DFT results

With r2SCAN shifted to the HSE06 gap, we obtain for zeolite SSZ-24 (silicon dioxide) [P6/mcc] a threshold energy for direct absorption of 1 per micrometer of 9.04 eV, a theoretical excess of the optical onset over the energy gap of 1.63 eV, a threshold energy for direct absorption of 10 per micrometer of 9.53 eV, a linear absorption coefficient (direct transitions, 589 nm) of 0.00 per μm and an ideal solar cell efficiency for a 0.5 μm thick absorber with direct absorption only of 0.0 %.
With DFT-r2SCAN, we obtain for Pd₇AsP₂ [I4/mmm] a Re(ε) at 633 nm of -3.3 and an ε2 at 633 nm of 18.
Calculations on CrSnTaO6 [P-31c] with r2SCAN+U shifted to the HSE06 gap yield a no(589 nm) of 2.24 and a nc(589 nm) of 2.14.
Calculations on Cs2BaAs2O6 [C2/m] with r2SCAN shifted to the HSE06 gap yield a refractive index in the long-wavelength limit of 1.75, an ε∞ of 3.05, an index of refraction n for 589 nm light of 1.77, an optical anisotropy Δn in the long-wavelength limit of 0.030, a double refraction for 589 nm light of 0.044 and an Abbe number (νd) of 37.
Calculations on ScNi₂Pt [P4/mmm] with DFT-r2SCAN yield an elastic stiffness C11 of 276 GPa, an elastic stiffness C12 of 141 GPa, an elastic stiffness C13 of 132 GPa, an elastic stiffness C33 of 255 GPa, an elastic stiffness C44 of 114 GPa and an elastic stiffness C66 of 105 GPa.
With r2SCAN+rVV10, we obtain for FrLi₂P [Pmmn] an elastic stiffness C44 of 6.3 GPa, an elastic stiffness C55 of 7.9 GPa and an elastic stiffness C66 of 25.2 GPa.
Calculations on TaNiIrGa [I-4m2] with DFT-r2SCAN yield a theoretical Eg of 0.00 eV.
Calculations on FrFe2Cl6 [C2] with r2SCAN+U+rVV10 yield an energy offset ΔE to the next same-spin valence band of 0.67 eV.
Calculations on ordered Hf₀.₅Ti₀.₅Pt₃ [P4/mmm] with DFT-r2SCAN yield an electric field gradient Vzz at Ti of 0.06 ×10²¹ V/m², a titanium electric field gradient (EFG) asymmetry parameter of 0.00, a magnitude of CQ(Ti) of 0.339 MHz and a highest NQR transition frequency for Ti of 0.073 MHz.
Calculations on PbFCl-type CaHCl [P4/nmm] with GW (G0W0@r2SCAN) yield a theoretical Eg of 6.45 eV.
With DFT-r2SCAN, we obtain for ThIrGa [P-62m] a formation energy of -0.98 eV atom⁻¹.
Calculations on MnTiO4 [P2/c] with r2SCAN+U yield an elastic stiffness C46 of 12.8 GPa.
Calculations on Rb₂Li₂GeO₄ [P-1] with DFT-HSE06 yield a theoretical minimum vertical gap between the valence and conduction bands of 5.37 eV and a theoretical fundamental gap including spin–orbit effects of 5.29 eV.
With DFT-r2SCAN, we obtain for PbAlO(BO3) [Pnma] an elastic stiffness C44 of 92.2 GPa, an elastic stiffness C55 of 78.5 GPa and an elastic stiffness C66 of 61.6 GPa.
Calculations on NaIr3B2 [P6/mmm] with DFT-r2SCAN yield a spectral position of the reflectivity minimum of 570 nm and a reflectivity at the dip wavelength of 33 %.
With r2SCAN+rVV10, we obtain for BaPdThTe₃ [Cmcm] an average Bader volume per Ba atom of 27.9 Å³, an average Bader volume per Pd atom of 23.1 Å³, an average Bader volume per Th atom of 23.2 Å³ and an average Bader volume per Te atom of 38.8 Å³.